r2SCAN+D4 predicts that Bi2C2Ti3 (R-3m) has a computed band gap of 0.00 eV.
HSE06 predicts that beta-AlBaF5 has a computed band gap of 9.67 eV.
HSE06 gives GdIn31O48 (R-3) a computed band gap of 2.64 eV.
HSE06 gives Ge7S8Tl2 (P2_1/c) a computed band gap of 1.04 eV.